Calculated properties

Within rev-vdW-DF2//r2SCAN+rVV10, the reaction O-H* + Ru(EtCp)(NC4H4) → O-Ru(NC4H4)* + EtCpH (Ru(EtCp)(NC4H4) = (ethylcyclopentadienyl)(pyrrolyl)ruthenium) on a-SiO2 (4.1 OH/nm²) (1.45 nm² periodic slab model) (remark: r2SCAN+rVV10 missed its lab check on barriers; a lower path may exist; one patch of a glass that a learned potential made; the adsorbed and transition states count from slightly different forms of the surface; the reference surface relaxed to a lower form; the slab has a lower form) is found to have an activation barrier (from the adsorbed state) of 1.85 eV.
Within B2GP-PLYP-D3(BJ)//ωB97X-D3(BJ), the dissociative (e,2e) ionization of gas-phase Re(OH)4 to OH⁺ and neutral Re(OH)3 (remark: not checked against measurements) is found to have a thermochemical threshold energy at 0 K of 16.34 eV.
Within r2SCAN, an In atom (bonded to 6 O; 3.39 Å from the defect) at interstitial H (charge -1; as H on metal; nearest metals In at 1.9 Å, In at 2.0 Å, Ga at 2.8 Å, Ga at 3.0 Å and In at 3.3 Å) in amorphous oxide with a metal composition of In:Ga:Zn = 2:2:1 (remark: such values missed their lab check, which had only other elements; a learned potential made the glass; usually not the lowest form at this charge; the sign means little, as η is near 1) is found to have a quadrupole coupling C_Q of ¹¹⁵In of 165 MHz and a field-gradient asymmetry η of 0.90.
Within PBEsol ΔSCF on r2SCAN+rVV10 geometries, a C atom (in C3H9Si; bonded to 3 H and Si; one of 3 alike) of the adsorbed product of the step Si-H* + SiMe3(NMe2) → Si-SiMe3* + HNMe2 on H–Si(100)(2×1) with one Si–H bond per dimer atom (coverage 0.85 × 10¹⁴ cm⁻²) (remark: its lab check passed, but had no case like this; the product may have lower forms) is found to have a core-level C 1s binding energy (from the vacuum level of the adsorbate-free surface, calibrated to one measured line) of 288.69 eV.
Within HSE06, Li replacing Si (Li_{Si}) in sinoite (disilicon dinitride oxide) is found to have an emission width at 300 K (electron capture at charge -2) of 0.81 eV.
one N atom replacing one O atom in amorphous In-Ga oxide (In:Ga atomic ratio 2:1) (O site with d(O–Ga) = 1.83 Å and d(O–In) = 2.11, 2.19 Å in the defect-free cell) was studied in HISS (remark: a learned potential made the glass; not checked against measurements, and a related check on crystals missed; a single hole may be bound too weakly; one site in one model), where its transition level below conduction band (+1/0) equals 1.51 eV, its transition level below conduction band (0/-1) equals 0.60 eV, its transition level above valence band (+1/0) equals 1.94 eV and its transition level above valence band (0/-1) equals 2.85 eV.
Within r2SCAN, Pd at an interstitial site (Pd_{i}) in tetragonal zirconium oxide (remark: the spin is unsure; a lower state may be missing) is found to have a unpaired electrons (charge +4) of 0.0, a unpaired electrons (charge +1) of 1, a unpaired electrons (charge 0) of 0.0 and a local moment on the Pd atom (charge +1, in its PAW sphere) of 0.65 μB.
A free-standing [100] NW (diameter 0.46 nm) of titanium trialuminide in I4/mmm (D022 structure, 4 atoms per repeat, as Al3Ti) was studied in r2SCAN (remark: magnetic here, unlike the bulk, perhaps spuriously; functionals differ widely on its moments; another spin state competes), where its largest atomic magnetic moment equals 1.13 μB, its lowest atomic magnetic moment (negative if opposed to the largest) equals -0.10 μB and its net sum of the atomic magnetic moments (per 4-atom cell) equals 1.03 μB.
the aqueous cleavage of the Si-H bond of Si(SiH3)3-H (a cluster model of silicon) by HF2⁻ (3 further explicit waters, etchant at 1 mol/L, associative path) was studied in r2SCAN-D4/SMD//B3LYP-D4 (remark: this method missed its lab check), where its Gibbs energy barrier at 25 °C (largest rise from the reactants or any minimum reached first) equals 75.8 kJ/mol and its log10 of the Eyring rate per bond in s⁻¹ (25 °C, 1 mol/L of etchant) equals -0.5.
aqueous Si–Si bond cleavage in SiH2(SiH3)-SiH3 (a cluster model of silicon) by H2O with the assistance of HF (1 M etchant, +3 explicit H2O, direct reaction, no adduct formed) was studied in ωB97M-V/SMD//B3LYP-D4 (remark: this method missed its lab check), where its Gibbs energy barrier at 25 °C (largest rise from the reactants or any minimum reached first) equals 139.7 kJ/mol, its log10 of the Eyring rate per bond in s⁻¹ (25 °C, 1 mol/L of etchant) equals -11.7 and its log10 of the second-order Eyring rate constant per bond in L mol⁻¹ s⁻¹ (25 °C, dilute limit) equals -11.7.
Within r2SCAN+rVV10//rev-vdW-DF2, SiH adlayer on Si-terminated MnP-type RhSi(011) (b < a < c) (periodic surface cell of 1.58 square nanometres) (remark: not checked against measurements) is found to have a mean formation energy per adsorbate (0.6 per nm², against SiH4(g) and H2(g)) of -0.62 eV, a mean formation energy per adsorbate (2.5 per nm², against SiH4(g) and H2(g)) of -0.78 eV, a mean formation energy per adsorbate (5.1 per nm², against SiH4(g) and H2(g)) of -0.75 eV, a mean formation energy per adsorbate (7.6 per nm², against SiH4(g) and H2(g)) of -0.71 eV, a mean formation energy per adsorbate (10.1 per nm², against SiH4(g) and H2(g)) of -0.56 eV and a mean formation energy per adsorbate (12.6 per nm², against SiH4(g) and H2(g)) of -0.39 eV.
the gas-phase dissociative ionization e⁻ + Si(NMe2)3(OMe) → Si(NMe2)2(OMe) + NMe2⁺ + 2 e⁻ was studied in ωB97M-V//ωB97X-D3(BJ) (remark: not checked against measurements; a ground state's spin is unsure; the ion is taken intact, though it has a lower isomer), where its thermochemical threshold energy at 0 K equals 13.20 eV.